Computed values

- ZrO2 (Pca2₁) doped with Ti at 6.25% of the cation sublattice, (001) film at 0% biaxial strain, one quasi-random Zr30Ti2O64 cell, uniform polarization reversal through the tetragonal structure: r2SCAN+rVV10 mean travel of the anions relative to the cations 0.560 Å, effective charge of an anion over its travel -1.97 e
- Lu-substituted wurtzite Al0.75Sc0.25N (8.33% cation-site substitution), stress-free, one quasi-random Al32Sc12Lu4N48 cell, uniform polarization reversal through the layered hexagonal structure: r2SCAN+rVV10 mean travel of the anions relative to the cations 1.058 Å, effective charge of an anion over its travel -3.01 e
- Ce-doped o-HfO2 (Pca2₁) at 12.5% of the cation sites, with the dopants layered in successive adjacent cation planes perpendicular to a, stress-free, Hf28Ce4O64 cell, uniform polarization reversal with oxygen crossing the cation planes, through Pbcm: r2SCAN+rVV10 mean travel of the anions relative to the cations 0.709 Å, effective charge of an anion over its travel -2.06 e
- polar orthorhombic (Pca21) HfO2 with Zr on 75% of the cation sites, with the dopants filling adjacent cation planes in turn, normal to the polar phase's c axis, stress-free, Zr24Hf8O64 cell, uniform polarization reversal with the polar and spacer layers swapping roles: r2SCAN+rVV10 mean travel of the anions relative to the cations 0.575 Å, effective charge of an anion over its travel -1.96 e
- polar orthorhombic HfO2 (space group Pca2₁), (001) film at +2% biaxial strain, uniform polarization reversal with oxygen crossing the cation planes, through Pbcm: r2SCAN+rVV10 mean travel of the anions relative to the cations 0.717 Å, effective charge of an anion over its travel -2.10 e
- ZrO2 (Pca2₁) doped with Ce at 6.25% of the cation sublattice, (001) film at 0% biaxial strain, one quasi-random Zr30Ce2O64 cell, uniform polarization reversal with the polar and spacer layers swapping roles: r2SCAN+rVV10 mean travel of the anions relative to the cations 0.556 Å, effective charge of an anion over its travel -1.96 e
- Pca2₁ HfO2 with 12.5% Al on cation sites and compensating vacancies on 3.12% of O sites, dopants filling adjacent cation planes perpendicular to the b axis in turn, stress-free, Hf28Al4O62 cell, uniform polarization reversal with the polar and spacer layers swapping roles: r2SCAN+rVV10 (remark: includes an atom's hop to another site) mean travel of the anions relative to the cations 0.558 Å, effective charge of an anion over its travel -1.97 e
- polar orthorhombic (Pca21) Hf0.5Zr0.5O2 with La on 6.25% of the cation sites and compensating vacancies on 1.56% of the O sites, (111) film at -1% biaxial strain, one quasi-random Hf15Zr15La2O63 cell, uniform polarization reversal through the tetragonal structure: r2SCAN+rVV10 (remark: the tetragonal structure is distorted) mean travel of the anions relative to the cations 0.532 Å, effective charge of an anion over its travel -1.96 e
- hexagonal wurtzite AlN containing lanthanum on 16.7% of cation sites, arranged as whole columns along [0001], stress-free, Al40La8N48 cell, uniform polarization reversal through the layered hexagonal structure: r2SCAN+rVV10 mean travel of the anions relative to the cations 1.214 Å, effective charge of an anion over its travel -2.94 e
- polar orthorhombic ZrO2 whose cation sites are 12.5% Y and 6.25% Si, with 3.12% of the O sites vacant to compensate, stress-free, one quasi-random Zr26Y4Si2O62 cell, uniform polarization reversal with oxygen crossing the cation planes, through Pbcm: r2SCAN+rVV10 mean travel of the anions relative to the cations 0.843 Å, effective charge of an anion over its travel -2.00 e
- polar orthorhombic (Pca21) ZrO2 with Te on 12.5% of the cation sites, stress-free, one quasi-random Zr28Te4O64 cell, uniform polarization reversal through the tetragonal structure: r2SCAN+rVV10 (remark: the tetragonal structure is distorted) mean travel of the anions relative to the cations 0.535 Å, effective charge of an anion over its travel -1.77 e
- magnesium- and tantalum-codoped wurtzite GaN, with 25% and 12.5% of cation sites occupied, respectively, stress-free, one quasi-random Ga30Mg12Ta6N48 cell, uniform polarization reversal through the layered hexagonal structure: r2SCAN+rVV10 mean travel of the anions relative to the cations 1.245 Å, effective charge of an anion over its travel -3.02 e
- calcium- and silicon-codoped wurtzite Al0.67Sc0.33N, with 4.17% and 4.17% of cation sites occupied, respectively, stress-free, one quasi-random Al28Sc16Si2Ca2N48 cell, uniform polarization reversal through the layered hexagonal structure: r2SCAN+rVV10 mean travel of the anions relative to the cations 1.070 Å, effective charge of an anion over its travel -3.03 e
- polar orthorhombic (Pca21) HfO2 with uncompensated vacancies on 6.25% of the O sites, stress-free, Hf32O60 cell, uniform polarization reversal with oxygen crossing the cation planes, through Pbcm: r2SCAN+rVV10 mean travel of the anions relative to the cations 0.697 Å, effective charge of an anion over its travel -2.06 e
- La-substituted wurtzite Al0.75Sc0.25N (16.7% cation-site substitution), (0001) film at +3% biaxial strain, one quasi-random Al28Sc12La8N48 cell, uniform polarization reversal through the layered hexagonal structure: r2SCAN+rVV10 mean travel of the anions relative to the cations 0.930 Å, effective charge of an anion over its travel -3.06 e
- polar orthorhombic (Pca21) Hf0.5Zr0.5O2 with Sc on 12.5% of the cation sites and compensating vacancies on 3.12% of the O sites, stress-free, one quasi-random Hf14Zr14Sc4O62 cell, uniform polarization reversal through the tetragonal structure: r2SCAN+rVV10 mean travel of the anions relative to the cations 0.457 Å, effective charge of an anion over its travel -1.96 e